DFT results

tetragonal Y₂FeIn (space group P4/mmm) / DFT (r2SCAN) / Y 4d partial density of states at the Fermi level per eV per Y atom 0.53 / Fe 3d partial density of states at the Fermi level per eV per Fe atom 1.10 / In 5s partial density of states at the Fermi level per eV per In atom 0.017 / In 5p partial density of states at the Fermi level per eV per In atom 0.34
orthorhombic Sr₃Ga₃Al₂ (space group Pnma) / DFT (r2SCAN) / Sr 4d partial density of states at the Fermi level per eV per Sr atom 0.41 / Ga 4s partial density of states at the Fermi level per eV per Ga atom 0.027 / Ga 4p partial density of states at the Fermi level per eV per Ga atom 0.50 / Al 3p partial density of states at the Fermi level per eV per Al atom 0.19
BaNb7O9 (space group P4/mmm) / DFT (r2SCAN) / Ba 5d partial density of states at the Fermi level per eV per Ba atom 0.028 / Nb 4d partial density of states at the Fermi level per eV per Nb atom 0.43 / O 2p partial density of states at the Fermi level per eV per O atom 0.031
monoclinic Sc₆CoAl₃ (space group P2₁/m) / DFT (r2SCAN) / Sc 3d partial density of states at the Fermi level per eV per Sc atom 0.81 / Co 3d partial density of states at the Fermi level per eV per Co atom 0.22 / Al 3p partial density of states at the Fermi level per eV per Al atom 0.23
La2MnCuAs2O2 (space group P-4m2) / DFT (r2SCAN) / O 2p partial density of states at the Fermi level per eV per O atom 0.022
orthorhombic V₆WMo₅ (space group Immm) / DFT (r2SCAN) / V 3d partial density of states at the Fermi level per eV per V atom 0.60 / W 5d partial density of states at the Fermi level per eV per W atom 0.48 / Mo 4d partial density of states at the Fermi level per eV per Mo atom 0.45
tetragonal LaNiAuSn₂ (space group P4/nmm) / DFT (r2SCAN) / La 5d partial density of states at the Fermi level per eV per La atom 0.53 / La 4f partial density of states at the Fermi level per eV per La atom 0.096 / Ni 3d partial density of states at the Fermi level per eV per Ni atom 0.38 / Au 5d partial density of states at the Fermi level per eV per Au atom 0.083 / Sn 5s partial density of states at the Fermi level per eV per Sn atom 0.038 / Sn 5p partial density of states at the Fermi level per eV per Sn atom 0.29
cubic NiInGe (space group F4̄3m) / DFT (r2SCAN) / Ni 3d partial density of states at the Fermi level per eV per Ni atom 0.31 / In 5s partial density of states at the Fermi level per eV per In atom 0.046 / In 5p partial density of states at the Fermi level per eV per In atom 0.19 / Ge 4s partial density of states at the Fermi level per eV per Ge atom 0.066 / Ge 4p partial density of states at the Fermi level per eV per Ge atom 0.36
tetragonal ordered Zr₃In₀.₂₅Al₀.₇₅ (space group P4/mmm) / DFT (r2SCAN) / Zr 4d partial density of states at the Fermi level per eV per Zr atom 0.75 / In 5s partial density of states at the Fermi level per eV per In atom 0.014 / In 5p partial density of states at the Fermi level per eV per In atom 0.22 / Al 3p partial density of states at the Fermi level per eV per Al atom 0.20
orthorhombic V₁₃Al₃ (space group Amm2) / DFT (r2SCAN) / V 3d partial density of states at the Fermi level per eV per V atom 0.84 / Al 3p partial density of states at the Fermi level per eV per Al atom 0.12
LaNiGaN (space group P4/nmm) / DFT (r2SCAN) / La 5d partial density of states at the Fermi level per eV per La atom 0.30 / La 4f partial density of states at the Fermi level per eV per La atom 0.052 / Ni 3d partial density of states at the Fermi level per eV per Ni atom 0.46 / Ga 4s partial density of states at the Fermi level per eV per Ga atom 0.073 / Ga 4p partial density of states at the Fermi level per eV per Ga atom 0.26 / N 2p partial density of states at the Fermi level per eV per N atom 0.13
orthorhombic ScTe₂ (space group Cmcm) / r²SCAN+rVV10 / Sc 3d partial density of states at the Fermi level per eV per Sc atom 0.20 / Te 5s partial density of states at the Fermi level per eV per Te atom 0.013 / Te 5p partial density of states at the Fermi level per eV per Te atom 0.17
orthorhombic HfSn₂ (space group Fddd) / DFT (r2SCAN) / Hf 5d partial density of states at the Fermi level per eV per Hf atom 0.61 / Sn 5s partial density of states at the Fermi level per eV per Sn atom 0.031 / Sn 5p partial density of states at the Fermi level per eV per Sn atom 0.16
tetragonal Mg₃MnPd₁₂ (space group P4/mmm) / DFT (r2SCAN) / Mn 3d partial density of states at the Fermi level per eV per Mn atom 0.24 / Pd 4d partial density of states at the Fermi level per eV per Pd atom 0.98
YSc2Cu3 (space group P4/mmm) / DFT (r2SCAN) / Y 4d partial density of states at the Fermi level per eV per Y atom 0.73 / Sc 3d partial density of states at the Fermi level per eV per Sc atom 0.77 / Cu 3d partial density of states at the Fermi level per eV per Cu atom 0.099
orthorhombic La₃Pd₂Pt₂Ge₄ (space group Immm) / DFT (r2SCAN) / La 5d partial density of states at the Fermi level per eV per La atom 0.81 / La 4f partial density of states at the Fermi level per eV per La atom 0.091 / Pd 4d partial density of states at the Fermi level per eV per Pd atom 0.21 / Pt 5d partial density of states at the Fermi level per eV per Pt atom 0.46 / Ge 4s partial density of states at the Fermi level per eV per Ge atom 0.025 / Ge 4p partial density of states at the Fermi level per eV per Ge atom 0.50
orthorhombic CoNi (space group Pnma) / DFT (r2SCAN) / Co 3d partial density of states at the Fermi level per eV per Co atom 0.53 / Ni 3d partial density of states at the Fermi level per eV per Ni atom 0.61
monoclinic Pt₂Cu₃ (space group C2/m) / DFT (r2SCAN) / Pt 5d partial density of states at the Fermi level per eV per Pt atom 0.67 / Cu 3d partial density of states at the Fermi level per eV per Cu atom 0.18
monoclinic MgGa₂Al₆ (space group C2/m) / DFT (r2SCAN) / Ga 4s partial density of states at the Fermi level per eV per Ga atom 0.10 / Ga 4p partial density of states at the Fermi level per eV per Ga atom 0.27 / Al 3p partial density of states at the Fermi level per eV per Al atom 0.24
B1 VC / DFT (r2SCAN) / V 3d partial density of states at the Fermi level per eV per V atom 0.92 / C 2p partial density of states at the Fermi level per eV per C atom 0.13
orthorhombic TiAu₂Zn₂ (space group Cmcm) / DFT (r2SCAN) / Ti 3d partial density of states at the Fermi level per eV per Ti atom 1.42 / Au 5d partial density of states at the Fermi level per eV per Au atom 0.097 / Zn 3d partial density of states at the Fermi level per eV per Zn atom 0.007
Ca2IrC2 (space group P-3m1) / DFT (r2SCAN) / Ca 3d partial density of states at the Fermi level per eV per Ca atom 0.44 / Ir 5d partial density of states at the Fermi level per eV per Ir atom 0.21 / C 2p partial density of states at the Fermi level per eV per C atom 0.22
tetragonal La₂Rh₄Ge₃As (space group P4̄m2) / DFT (r2SCAN) / La 5d partial density of states at the Fermi level per eV per La atom 0.62 / La 4f partial density of states at the Fermi level per eV per La atom 0.065 / Rh 4d partial density of states at the Fermi level per eV per Rh atom 0.41 / Ge 4s partial density of states at the Fermi level per eV per Ge atom 0.035 / Ge 4p partial density of states at the Fermi level per eV per Ge atom 0.38 / As 4s partial density of states at the Fermi level per eV per As atom 0.025
cubic LaCu₃O₄ (space group Pm3̄n) / r²SCAN+U / La 5d partial density of states at the Fermi level per eV per La atom 0.010 / La 4f partial density of states at the Fermi level per eV per La atom 0.012 / Cu 3d partial density of states at the Fermi level per eV per Cu atom 0.37 / O 2p partial density of states at the Fermi level per eV per O atom 0.13